compound	symmetry	system	method	remark	result
carborundum	P3m1	vanadium incorporated on the silicon sublattice, site 1b at 1/3 2/3 0.6	r2SCAN with HSE06 band edges	-	photoluminescence linewidth at room temperature for recombination of a valence-band hole with the defect in charge state 0 0.42 eV
Sr4BiI5	C2/m	iron incorporated on the strontium sublattice (Fe_Sr), site 4i at 0.5 0 0.76	r2SCAN+rVV10 with HSE06 band edges	-	photoluminescence linewidth at room temperature for recombination of a valence-band hole with the defect in charge state -1 0.32 eV
Rb2Li14Pb3O14	Immm	lead vacancy (V_Pb), site 4i at 0 0 0.23	r2SCAN with HSE06 band edges	-	emission bandwidth at room temperature for electron capture by a center of charge +1 0.63 eV
rutile tin(IV) oxide	P4_2/mnm	niobium incorporated on the tin sublattice (Nb_Sn)	r2SCAN with HSE06 band edges	further charges may be stable	photoluminescence linewidth at room temperature for recombination of a valence-band hole with the defect in charge state 0 0.58 eV
Na2Ba2UO2S4	P-1	antisite oxygen on the sulfur sublattice (O_S), site 2i at 0.1 0.2 0.62	r2SCAN with HSE06 band edges	-	emission bandwidth at room temperature for electron capture by a center of charge +1 0.47 eV
scandium orthotantalate	Pnc2	scandium vacancy (V_Sc)	r2SCAN with HSE06 band edges	further charges may be stable	emission bandwidth at room temperature for electron capture by a center of charge 0 0.83 eV
LaTa3O9	Pnma	native tantalum interstitial (Ta_i)	r2SCAN with HSE06 band edges	further charges may be stable	photoluminescence linewidth at room temperature for recombination of a valence-band hole with the defect in charge state +3 0.59 eV
O-form phosphoric anhydride	-	nitrogen incorporated on the oxygen sublattice (N_O), site 16b at 0.07 0.36 0.47	r2SCAN with HSE06 band edges	further charges may be stable	emission bandwidth at room temperature for electron capture by a center of charge 0 0.84 eV
ZB gallium monoarsenide	-	bismuth incorporated on the gallium sublattice (Bi_Ga)	r2SCAN with HSE06 band edges	further charges may be stable	photoluminescence linewidth at room temperature for recombination of a valence-band hole with the defect in charge state 0 0.24 eV
benitoite-type BaSi4O9	-	carbon incorporated on the oxygen sublattice (C_O), site 6k at 0.4 0.26 0.25	r2SCAN with HSE06 band edges	further charges may be stable	emission bandwidth at room temperature for electron capture by a center of charge 0 0.78 eV
GaGeO3	P-31m	N on O's site	r2SCAN with HSE06 band edges	-	photoluminescence linewidth at room temperature for recombination of a valence-band hole with the defect in charge state -1 0.60 eV
cubic trizirconium tetranitride	-	silicon incorporated on the nitrogen sublattice (Si_N)	r2SCAN with HSE06 band edges	further charges may be stable	photoluminescence linewidth at room temperature for recombination of a valence-band hole with the defect in charge state -1 0.38 eV
r-boron monosulfide	R-3m	fluorine incorporated on the sulfur sublattice (F_S)	r2SCAN+rVV10 with HSE06 band edges	-	emission bandwidth at room temperature for electron capture by a center of charge +1 0.29 eV
BaPdTeO6	P312	fluorine incorporated on the oxygen sublattice (F_O)	r2SCAN with HSE06 band edges	-	photoluminescence linewidth at room temperature for recombination of a valence-band hole with the defect in charge state 0 0.56 eV
scheelite-type calcium wolframate	-	nitrogen incorporated on the oxygen sublattice (N_O)	r2SCAN with HSE06 band edges	-	emission bandwidth at room temperature for electron capture by a center of charge 0 0.69 eV
carbon	Fd-3m	interstitial manganese (Mn_i)	r2SCAN with HSE06 band edges	-	emission bandwidth at room temperature for electron capture by a center of charge +1 0.39 eV